DFT results

| Formula | Symmetry | Case | Theory | Remark | Result |
|---|---|---|---|---|---|
| HfZr5Ru4 | P4/mmm | (110) surface, 9.1 Å film | DFT (r2SCAN) | - | mean distance to the nearest neighbour 2.739 Å; distance between the film's outermost nuclei 6.987 Å; shortest distance between two atoms 2.651 Å |
| monoclinic Po$_{6}$Bi$_{2}$As$_{4}$Se$_{3}$ | C2/m, monoclinic | - | r2SCAN+D3(BJ) | doubtful: the gap is so narrow that the bands may be inverted | hole mass (harmonic mean over directions) 0.172 m_e |
| trigonal ZrNbAlC | P$\bar{3}$m1, trigonal | Si$_{\mathrm{Al}}$ center, 1 of 8 replaced | r2SCAN+SOC | - | density of states within about 0.4 eV of the Fermi level 0.363 states/eV per atom |
| rhombohedral Y$_{2}$CBr$_{2}$ | R$\bar{3}$m, rhombohedral | 2D sheet, 2 monolayers | HSEsol+SOC | - | calculated smallest direct gap 1.630 eV; hole mass (harmonic mean over directions) 0.689 m_e |
| trigonal Cu$_{2}$FeAlO$_{4}$ | P$\bar{3}$m1, trigonal | (11$\bar{2}$0)-oriented surface, thickness t = 7.0 Å | DFT-PBEsol | doubtful | surface energy 1.2 J/m² |
| hexagonal CaPt$_{3}$PdB | P6/mmm, hexagonal | Cu$_{\mathrm{Pd}}$ center, 1 of 6 replaced | DFT-PBEsol | - | substitution energy 0.1 eV |
| tetragonal Hf$_{2}$CrN$_{3}$ | I4/mmm, tetragonal | (001)-oriented surface, thickness t = 19.7 Å | r2SCAN+rVV10 | - | density of states within about 0.2 eV of the Fermi level 0.259 states/eV per atom; spin polarisation near the Fermi level 10.43 %; largest spin moment on one atom 3.096 μB |
| orthorhombic Sc$_{2}$Cu$_{2}$Sn | Cmmm, orthorhombic | (110)-oriented surface, thickness t = 15.8 Å | r2SCAN+SOC | - | calculated band gap 0.0 eV |
| hexagonal NpCl$_{3}$ | P6$_{3}$/m, hexagonal | (0001)-oriented surface, thickness t = 8.4 Å | DFT-PBEsol | - | mean distance to the nearest neighbour 2.709 Å; distance between the film's outermost nuclei 9.684 Å; shortest distance between two atoms 2.709 Å |
| Ba6NiCu | P-31c | Co substituting for Ni, 1 in 4 | hybrid DFT (HSE06) | - | substitution energy 1.6 eV |
| trigonal Y$_{3}$ZnGa$_{2}$ | P$\bar{3}$m1, trigonal | neutral V$_{\mathrm{Y}}$ center (next to 5 Ga and 3 Zn), 36-atom supercell | DFT (r2SCAN) | - | mean outward shift of the defect site's first shell of neighbours -0.573 Å; largest shift of a host atom 0.716 Å |
| LiPoO2Br | P21/m | - | DFT-PBEsol | - | volume 19 Å³ per atom |
| tetragonal Pd$_{3}$Se | I$\bar{4}$, tetragonal | (110)-oriented surface, thickness t = 14.3 Å | TM | - | work function 4.6 eV |
| monoclinic ordered Mg$_{0.5}$Hg$_{0.5}$Se | Cm, monoclinic | - | OFR2 | doubtful: it includes the strain energy of another functional's geometry | formation energy -0.8 eV per atom |
| Ta5W6Mo | Immm | - | DFT (r2SCAN) | - | volume 17 Å³ per atom |
| monoclinic YAgSSe | P2$_{1}$, monoclinic | - | MACE-MPA-0+D3(BJ) (machine-learned potential) | - | shear modulus (Hill average) 29.70 GPa; Young's modulus (Hill average) 77.05 GPa; Poisson's ratio (Hill average) 0.297; longitudinal speed of sound in a polycrystal 4.240 km/s; transverse speed of sound in a polycrystal 2.278 km/s; elastic Debye temperature 268.9 K |
| hexagonal Zr$_{6}$SnBi$_{2}$ | P$\bar{6}$2m, hexagonal | - | DFT (r2SCAN) | - | calculated band gap 0.0 eV |
| trigonal ordered PtSe$_{1.8}$Te$_{0.2}$ | P3m1, trigonal | neutral Te$_{\mathrm{i}}$ center, 45-atom supercell | r2SCAN+D3(BJ) | - | density of states within about 0.4 eV of the Fermi level 0.248 states/eV per atom |
| Mo2SSe2Te | Pmn21 | neutral Te vacancy, 24-atom cell, from the pure elements | r2SCAN+rVV10 | - | formation energy 2.2 eV |
| monoclinic NbW$_{4}$S$_{10}$ | Cm, monoclinic | - | rVV10 | - | density of states within about 0.4 eV of the Fermi level 0.255 states/eV per atom |
| tetragonal CrSnO$_{4}$ | I$\bar{4}$m2, tetragonal | (100)-oriented surface, thickness t = 7.6 Å | r2SCAN+rVV10 | - | net magnetic moment 0.3 μB per atom |
| monoclinic Mg$_{2}$Zn$_{2}$STe$_{3}$ | Pm, monoclinic | neutral V$_{\mathrm{Mg}}$ center (next to 4 Te), 32-atom supercell | DFT (r2SCAN) | - | mean outward shift of the defect site's first shell of neighbours -0.240 Å; largest shift of a host atom 0.348 Å |
| rhombohedral Hf$_{2}$Ta$_{2}$C$_{3}$ | R3m, rhombohedral | - | DFT-PBEsol | without LO-TO splitting | highest zone-center phonon frequency 686 cm⁻¹ |
| CaTlInPbBr6 | R3 | - | DFT (r2SCAN) | - | formation energy -1.5 eV per atom |